Calculated properties

DFT (PBE) predicts that Na<sub>4</sub>B<sub>2</sub>O<sub>5</sub> (space group C2/c) (biaxial ε<sub>∥</sub> = +1%, (100) plane) has an energy relative to the unstrained structure of 0.385 meV/atom and a mean in-plane stress σ<sub>∥</sub> (positive = tensile) of 0.706 GPa.
PET-OMAD-S (machine-learned potential) predicts that Ti<sub>3</sub>Mo<sub>5</sub>CN<sub>7</sub> (space group Cm) (+3.6% biaxial strain parallel to (010), zero out-of-plane strain) has an energy relative to the unstrained structure of 57.53 meV/atom and a mean in-plane stress σ<sub>∥</sub> (positive = tensile) of 24.22 GPa.
DFT (PBEsol) predicts that Cd<sub>6</sub>S<sub>3</sub>SeTe<sub>2</sub> (space group P3m1) (under uniaxial strain of -1.5% in the [11-20] direction) has an energy relative to the unstrained structure of 0.789 meV/atom and a uniaxial stress σ (positive in tension) of -0.582 GPa.
PET-OMat-S+D3(BJ) (machine-learned potential) predicts that Cd<sub>3</sub>SeTe<sub>2</sub> (space group Imm2) (biaxial ε<sub>∥</sub> = +2.25%, (001) plane) has an energy relative to the unstrained structure of 3.663 meV/atom and a mean in-plane stress σ<sub>∥</sub> (positive = tensile) of 0.784 GPa.